| compound | space group | system | functional | result |
|---|---|---|---|---|
| Pt4Ni(110) surface | No. 87 | terminated by half a plane of Ni over Pt | r²SCAN | atom-projected moment m of the Ni atoms closest to the surface 1.14 Bohr magnetons; atom-projected moment m of the Pt atoms closest to the surface 0.28 Bohr magnetons |
| Na2Ni(SeO4)2·2H2O(001) surface | No. 2 | terminated by O2H over H | r2SCAN+U | atom-projected moment m of the Ni atoms closest to the surface 1.73 Bohr magnetons |
| manganese metagermanate ilmenite(0001) surface | - | terminated by Mn over 3 O | r2SCAN+U | atom-projected moment m of the Mn atoms closest to the surface 3.95 Bohr magnetons |
| Ni4Mn(101) surface | No. 87 | terminated by half a plane of Mn over Ni | r²SCAN | atom-projected moment m of the Mn atoms closest to the surface 4.04 Bohr magnetons; atom-projected moment m of the Ni atoms closest to the surface 0.95 Bohr magnetons |
| Cu3AgF9(10-2) surface | No. 11 | terminated by 2 F over 2 F and AgF | r²SCAN | atom-projected moment m of the Cu atoms closest to the surface 0.80 Bohr magnetons |
| Sr2CuB2O6(001) surface | No. 14 | terminated by 2 O over SrB | r²SCAN | atom-projected moment m of the Cu atoms closest to the surface 0.57 Bohr magnetons |
| Fe2Rb8O7(010) surface | No. 14 | terminated by Rb over Rb, O, FeO2, Rb, Rb, O, Rb, Rb, FeO2, O, Rb, Rb, Rb, Rb, O, FeO2, Rb and Rb | r2SCAN+U | atom-projected moment m of the Fe atoms closest to the surface 3.69 Bohr magnetons |
| Ti2In3FeO10(101) surface | No. 4 | terminated by O over 2 O | r2SCAN+U | atom-projected moment m of the Fe atoms closest to the surface 3.79 Bohr magnetons |
| PdZrF6 | R-3 | (10-11) surface, ending in half a plane of Pd over F | r²SCAN | atom-projected moment m of the Pd atoms closest to the surface 0.00 Bohr magnetons |
| Sn2Cu2Gd(100) surface | No. 129 | terminated by Sn2Cu2Gd over Sn2Cu2Gd | r²SCAN | atom-projected moment m of the Gd atoms closest to the surface 7.18 Bohr magnetons |
| Fe2YbGe2(103) surface | No. 139 | terminated by Fe over Ge | r²SCAN | atom-projected moment m of the Fe atoms closest to the surface 2.72 Bohr magnetons |
| Ni9O10(1-10) surface | No. 2 | terminated by O over Ni, O, Ni and O | r2SCAN+U | atom-projected moment m of the Ni atoms closest to the surface 1.25 Bohr magnetons |